1. ZB GaAs, As-site vacancy: r2SCAN with HSE06 band edges transition level ε(+1/0) measured from the VBM 0.73 eV, transition level ε(+1/0) measured down from the CBM 0.62 eV, transition level ε(0/-1) measured from the VBM 0.90 eV, transition level ε(0/-1) measured down from the CBM 0.45 eV, transition level ε(-1/-3) measured from the VBM 0.97 eV, transition level ε(-1/-3) measured down from the CBM 0.38 eV
2. Cs3MnO3 (011) surface (P-1, #2), outermost layer Cs, subsurface Cs and Cs, from the bulk band edges: r2SCAN+U (remark: The ionisation energy lies outside the usual range, so it may be wrong) electron affinity -0.3 eV
3. Ta9VO25 (I-4), O vacancy, site 8g at 0.18 0.78 0.01: r2SCAN with HSE06 band edges (remark: further charges may be stable) transition level ε(+2/+1) measured from the VBM 3.12 eV, transition level ε(+2/+1) measured down from the CBM 0.93 eV
4. Y2AlCrO6 (11-3) surface (P2_1/c, #14), outermost layer O, subsurface 3 O, from the bulk band edges: r2SCAN+U E_vac − E_VBM 6.0 eV
5. zinc-blende BAs, diffusion of interstitial Mg, charge state +2: r2SCAN meta-GGA (remark: this method missed its lab check) migration energy for three-dimensional diffusion 2.10 eV
6. CuAuSe4 (P21/m), I on Se's site, site 2e at 0.65 0.25 0.07, in the growth that favours it most: r2SCAN with HSE06 band edges (remark: further charges may be stable) midgap formation energy 1.57 eV
7. double perovskite Sr2AlNbO6, La atom occupying a Sr lattice site, at the allowed chemical potentials that minimize its formation energy: r2SCAN with HSE06 band edges (remark: further charges may be stable) ΔE_f(q = +1) with the Fermi energy at the VBM -3.53 eV, ΔE_f(q = 0) with the Fermi energy at the VBM 0.42 eV
8. KAsO3 (P212121), (001) surface, ending in O over K, from the bulk band edges: r2SCAN meta-GGA electron affinity 2.8 eV
9. CoSF (P2/m), (101) surface, ending in F over S: r2SCAN meta-GGA γ_surf 0.5 J/m²
10. BiCuSF2 (130) surface (Cmcm, #63), outermost layer S, subsurface Bi, from the bulk band edges: r2SCAN meta-GGA electron affinity 3.6 eV
11. Mg3Se2S (Cc, #9): r2SCAN+rVV10 d_NN(Mg–S) 2.45 Å, d_NN(Mg–Se) 2.56 Å
12. NaSmSe2 (R-3m, #166), Sm-site vacancy, at the allowed chemical potentials that minimize its formation energy: r2SCAN+rVV10 with HSE06 band edges (remark: further charges may be stable) midgap formation energy 1.77 eV
13. ZB InP, B atom occupying a P lattice site, at the allowed chemical potentials that minimize its formation energy: r2SCAN+rVV10 with HSE06 band edges (remark: further charges may be stable) midgap formation energy 2.92 eV
14. Sr3NiRhO6 (R-3c, #167): r2SCAN+U heat of formation -2.2 eV atom⁻¹
15. rock-salt CaS, interstitial H atom: r2SCAN with HSE06 band edges transition level ε(+1/-1) measured from the VBM 2.21 eV, transition level ε(+1/-1) measured down from the CBM 1.21 eV
16. InAlP2 (P-4m2, #115), Si atom occupying an Al lattice site: HSE06 hybrid DFT (remark: further charges may be stable) transition level ε(+1/0) measured from the VBM 2.22 eV, transition level ε(+1/0) measured down from the CBM 0.05 eV
17. CuC5N2H5I (110) surface (P-1, #2), outermost layer I, subsurface H: r2SCAN+rVV10 outward relaxation of surface I atoms relative to the slab center 0.15 Å
18. TiSn2O4 (P4_2/mbc, #135), vanadium atom occupying a Ti lattice site: r2SCAN with HSE06 band edges transition level ε(+1/0) measured from the VBM 0.30 eV, transition level ε(+1/0) measured down from the CBM 1.65 eV, transition level ε(0/-1) measured from the VBM 0.89 eV, transition level ε(0/-1) measured down from the CBM 1.06 eV
19. CuInTe2 (I-42d, #122), Cu self-interstitial, at the allowed chemical potentials that minimize its formation energy: r2SCAN+rVV10 with HSE06 band edges midgap formation energy 1.21 eV
20. Cu2AlBS4 (I-4, #82), Ni atom occupying a Cu lattice site, 2c site (0, 0.5, 0.25): DD-RSH-CAM transition level ε(+1/0) measured from the VBM 1.75 eV, transition level ε(+1/0) measured down from the CBM 1.83 eV
21. C11H16NO5P (P21), (001) surface, ending in H over H and 2 C, from the bulk band edges: r2SCAN+rVV10 E_vac − E_VBM 6.0 eV
22. RbNaO (101) surface (P4/nmm, #129), outermost layer Rb, subsurface Na: r2SCAN meta-GGA unoccupied surface-state position below the conduction band edge 1.60 eV, direction-averaged surface stress (tensile positive) 1.3 N/m
23. B2 ScMg (111) surface (Pm-3m, #221), outermost layer half a layer of Mg, subsurface Sc: r2SCAN meta-GGA workfunction 3.2 eV
24. CuCdAlTe3 (Cm), Te vacancy, site 2a at 0.83 0 0.61: r2SCAN+rVV10 with HSE06 band edges (remark: further charges may be stable) transition level ε(0/-2) measured from the VBM 1.04 eV, transition level ε(0/-2) measured down from the CBM 0.47 eV